PrCuO3 (space group R-3c, No. 167), +3.38% [11-20]/[0001] shear strain
functional: DFT-PBEsol
mean distance to the closest neighbouring atom: 2.015 angstrom
minimum distance from Pr to its nearest neighbors: 2.222 angstrom
distance from praseodymium to the furthest atom in its first coordination sphere: 2.233 angstrom

Sr8AuN4 (space group R-3m, No. 166), +1.2% [11-20]/[0001] shear strain
functional: DFT-r2SCAN
mean distance to the closest neighbouring atom: 2.649 angstrom
minimum distance from Sr to its nearest neighbors: 2.604 angstrom
distance from strontium to the furthest atom in its first coordination sphere: 2.621 angstrom

CoRh6Ni (space group I4/mmm, No. 139), using the CoRh6Pt cell parameters
functional: DFT-PBEsol
mean distance to the closest neighbouring atom: 2.660 angstrom
mean distance d_avg of the 12 nearest atoms from the Ni site: 2.667 angstrom

ZnGa2S4 (space group P-3m1, No. 164), using the ZnIn2S4 cell parameters
functional: HSE06+D3
mean distance to the closest neighbouring atom: 2.336 angstrom
average distance from the Ga site to its first coordination shell: 2.493 angstrom

Cs2CdSe2 (space group Ibam, No. 72), using the Cs2CdS2 cell parameters
functional: DFT-HSE06
mean distance to the closest neighbouring atom: 2.995 angstrom
mean distance d_avg of the 2 nearest atoms from the Se site: 2.661 angstrom

orthorhombic MoO3, under biaxial strain of +1.6% in the (100) plane, other dimensions fixed
functional: r2SCAN+rVV10
mean distance to the closest neighbouring atom: 1.764 angstrom
minimum distance from O to its nearest neighbors: 1.675 angstrom
distance from oxygen to the furthest atom in its first coordination sphere: 1.964 angstrom

ordered K0.5Li1.5S (space group R-3m, No. 166)
functional: DFT-r2SCAN
remark: doubtful
mean distance to the closest neighbouring atom: 2.514 angstrom

RuAg2O2F4 (space group C2/m, No. 12), under biaxial strain of -3% in the (010) plane, other dimensions fixed
functional: DFT-r2SCAN
mean distance to the closest neighbouring atom: 1.923 angstrom
minimum distance from F to its nearest neighbors: 1.976 angstrom
distance from fluorine to the furthest atom in its first coordination sphere: 1.976 angstrom

Fe2Pt3Pd7 (space group C2/m), +3.6% shear strain between [010] and [100]
functional: DFT-PBEsol
mean distance to the closest neighbouring atom: 2.669 angstrom
minimum distance from Pt to its nearest neighbors: 2.653 angstrom
distance from platinum to the furthest atom in its first coordination sphere: 2.802 angstrom

Au8Zn2Mg (space group C2/m, No. 12), using the Au8Zn2Ga cell parameters
functional: DFT-PBEsol
remark: doubtful
mean distance to the closest neighbouring atom: 2.717 angstrom

Ga2B3N5 (space group Cm, No. 8), under biaxial strain of +1.5% in the (010) plane, other dimensions fixed
functional: DFT-HSE06
mean distance to the closest neighbouring atom: 1.652 angstrom
minimum distance from N to its nearest neighbors: 1.560 angstrom
distance from nitrogen to the furthest atom in its first coordination sphere: 1.710 angstrom

CaScIrPt (space group Amm2), on the lattice of CaLaIrPt
functional: DFT-PBEsol
mean distance to the closest neighbouring atom: 2.768 angstrom
mean distance d_avg of the 7 nearest atoms from the Sc site: 2.992 angstrom

C6H8N10O10 (space group P-1, No. 2), under biaxial strain of +1.6% in the (010) plane, other dimensions fixed
functional: HSE06+D3
mean distance to the closest neighbouring atom: 1.203 angstrom
minimum distance from H to its nearest neighbors: 1.022 angstrom
distance from hydrogen to the furthest atom in its first coordination sphere: 1.028 angstrom

C4O2Se4 (space group P21/c), +1.5% biaxial strain in the (010) plane, other dimensions held
functional: HSE06+D3
mean distance to the closest neighbouring atom: 1.500 angstrom
minimum distance from O to its nearest neighbors: 1.201 angstrom
distance from oxygen to the furthest atom in its first coordination sphere: 1.201 angstrom

Cd3STe2 (space group Imm2), on the lattice of Hg3STe2
functional: DFT-PBEsol
mean distance to the closest neighbouring atom: 2.641 angstrom
mean distance d_avg of the 4 nearest atoms from the Cd site: 2.735 angstrom

ordered GaAs0.375Sb0.625 (space group P3m1, No. 156), +1.5% [11-20]/[1-100] shear strain
functional: DFT-r2SCAN
mean distance to the closest neighbouring atom: 2.545 angstrom
minimum distance from Sb to its nearest neighbors: 2.603 angstrom
distance from antimony to the furthest atom in its first coordination sphere: 2.673 angstrom